Q: What does r2SCAN give for YLuO3 (R3c) (remark: doubtful)?
A: The hole mass (harmonic mean over directions) is 2.333 m_e.

Q: What does PBE+D3(BJ) give for In9AlGa2Se12 (P31m)?
A: The hole mass (harmonic mean over directions) is 0.158 m_e and the energy of mixing from In3GaSe4 and In3AlSe4 in the P3m1 structure is -1.352 meV/atom.

Task: estimate the PBE+D3 result for ordered BiSbSe1.5Te1.5 (Cm).
Answer: hole mass (harmonic mean over directions) 0.416 m_e

Q: What does LDA give for a 2D form of rhombohedral CrBr3 (1L nanosheet)?
A: The hole mass (harmonic mean over directions) is 3.556 m_e and the largest spin moment on one atom is 2.772 μB.

Task: estimate the r2SCAN result for CdZnSiO4 (Imma).
Answer: hole mass (harmonic mean over directions) 1.062 m_e

Task: estimate the rev-vdW-DF2 result for a 2D form of ordered Sn0.5Ge0.5S0.5Se1.5 (Pm) (1L nanosheet) (remark: doubtful: the gap is so narrow that the bands may be inverted).
Answer: hole mass (harmonic mean over directions) 0.375 m_e

Task: estimate the PBEsol result for ordered Al2Sn0.5Si0.5O5 (Amm2) (remark: doubtful).
Answer: hole mass (harmonic mean over directions) 2.191 m_e

Q: What does r2SCAN+D3(BJ) give for a sheet of InGaSeTe (R3m) (2 layers)?
A: The hole mass (harmonic mean over directions) is 2.590 m_e.

Task: estimate the PBE result for PVO4 (I-4) (remark: doubtful).
Answer: hole mass (harmonic mean over directions) 7.093 m_e

Task: estimate the PBEsol result for GeSiO4 (I41md).
Answer: hole mass (harmonic mean over directions) 1.248 m_e

Q: What does PBE+D3(BJ) give for a 2D form of HfNI (R-3m) (number of layers: 2)?
A: The hole mass (harmonic mean over directions) is 0.450 m_e.

Q: What does PBE give for thenardite (Na2SO4) (Fddd) (remark: doubtful)?
A: The hole mass (harmonic mean over directions) is 4.907 m_e.

Task: estimate the r2SCAN+rVV10 result for a 2D form of In3Ga3Se4Te2.
Answer: hole mass (harmonic mean over directions) 0.286 m_e

Task: estimate the PBE result for ordered Sn0.5Ge0.5S0.5Se0.5 (Pmc2_1).
Answer: hole mass (harmonic mean over directions) 0.325 m_e

Q: What does PBE give for ordered Hf0.5Zr0.5Si0.5Ge0.5O4 (I-4m2)?
A: The hole mass (harmonic mean over directions) is 2.574 m_e and the energy of mixing from HfZrSi2O8 and HfZrGe2O8 in the I-4m2 structure is 9.507 meV/atom.

Task: estimate the rev-vdW-DF2 result for MnP2SnS6 (C2).
Answer: hole mass (harmonic mean over directions) 0.963 m_e and largest spin moment on one atom 4.201 μB

Q: What does LDA (VWN) give for a 2D form of r-BN (1L nanosheet)?
A: The hole mass (harmonic mean over directions) is 0.626 m_e.

Task: estimate the LDA result for a 2D form of SiSSe (P3m1) (number of layers: 2).
Answer: hole mass (harmonic mean over directions) 0.381 m_e

Q: What does vdW-DF2 give for a 2D form of epsilon-InSe (P-6m2) (1L nanosheet)?
A: The hole mass (harmonic mean over directions) is 4.037 m_e.

Q: What does r2SCAN+rVV10 give for BiGaO3 (R32)?
A: The hole mass (harmonic mean over directions) is 1.154 m_e.

Task: estimate the PBE+D3(BJ) result for a 2D form of SnO (Pmn2_1) (number of layers: 4) (remark: doubtful).
Answer: hole mass (harmonic mean over directions) 1.553 m_e

Q: What does PBE+D3(BJ) give for ordered SnTe0.25S0.75Se (P3m1)?
A: The hole mass (harmonic mean over directions) is 0.603 m_e.

Q: What does PBEsol give for ordered RbO3I0.5Br0.5 (R3m)?
A: The hole mass (harmonic mean over directions) is 1.319 m_e, the shear modulus (Hill average) is 14.60 GPa, the Young's modulus (Hill average) is 35.72 GPa, the elastic constant C11 is 46.23 GPa, the elastic constant C12 is 13.62 GPa and the elastic constant C13 is 12.36 GPa.

Q: What does PBE give for TiSiN2O (Cc) (remark: doubtful)?
A: The hole mass (harmonic mean over directions) is 2.265 m_e.

Task: estimate the mBJ result for ordered MgSi0.5Ge0.5N2 (Pc).
Answer: hole mass (harmonic mean over directions) 2.071 m_e

Task: estimate the PBEsol result for Na2Cd3Se3S (R3m).
Answer: hole mass (harmonic mean over directions) 0.322 m_e and energy of mixing from Na2Cd3S4 and Na2Cd3Se4 in the P-43m structure -0.295 meV/atom

Q: What does PBE give for La2TaSbO8 (Cm) (remark: doubtful)?
A: The hole mass (harmonic mean over directions) is 2.297 m_e.

Q: What does PBEsol give for K4Na2MnCl8 (I4/mmm) (remark: doubtful)?
A: The hole mass (harmonic mean over directions) is 7.710 m_e.

Task: estimate the PBEsol result for ordered LiTa0.5Nb0.5O3 (R-3).
Answer: hole mass (harmonic mean over directions) 1.808 m_e

Q: What does PBE+D3(BJ) give for ordered BeCdSe1.5Te0.5 (Pmm2) (remark: doubtful)?
A: The hole mass (harmonic mean over directions) is 0.518 m_e.

Q: What does PBE+D3(BJ) give for ordered Sn0.5Ge0.5SSe (P2_1/m) (remark: doubtful)?
A: The hole mass (harmonic mean over directions) is 0.612 m_e.

Q: What does optB88-vdW give for a 2D form of β-CdH2O2 (1L nanosheet) (remark: doubtful)?
A: The hole mass (harmonic mean over directions) is 1.403 m_e.